rev-vdW-DF2 gives the band of the skeletal bend at CH bonded to two C and O (mixed with the skeletal bend at Al bonded to C and three O; rock of CH3 bonded to C; one mode per cell) at the reacting site after the step O-SiMe3* + AlMe2(OiPr) → O-AlMe(OiPr)* + SiMe4 (earlier: SiMe3(NMe2) binds at O-H and loses NMe2 as HNMe2) on α-cristobalite SiO2(101) with 4.9 single silanols per nm² (1.6 nm² cell) (remark: not checked against measurements; the product may have lower forms) an infrared intensity I⊥ (per cell, field perpendicular to the surface plane) of 5.6 km/mol.
rev-vdW-DF2 gives the band of the antisymmetric deformation of CH3 bonded to N (mixed with the antisymmetric deformation of CH3 bonded to C; scissor of CH2 bonded to C and N; 5 modes per cell) at the reacting site before the step N-Hf(NH2)(NEtMe)2* + NH3 → N-Hf(NH2)2(NEtMe)* + HNEtMe (earlier: Hf(NEtMe)4 binds at N-H and loses NEtMe as HNEtMe, then NH3 replaces the grafted group's NEtMe with NH2, releasing HNEtMe) on β-Si3N4(0001) surface terminated with 6.0 NH2 and 6.0 NH per nm² (in-plane cell area of 1.5 nm²) (remark: not checked against measurements) an infrared intensity I⊥ (per cell, field perpendicular to the surface plane) of 3.2 km/mol.
r²SCAN+rVV10 predicts that the band of the bend of SiH bonded to three Si (6 modes per cell) at the reacting site after the step AsH3(g) → AsH2* + H* (at two bonded surface atoms (bare Si and bare Si)) on H-terminated Si(110) (apart from the reaction site) (in-plane cell area of 1.3 nm²) (remark: not checked against measurements; the product may have lower forms) has an infrared intensity I⊥ (per cell, field perpendicular to the surface plane) of 4.2 km/mol.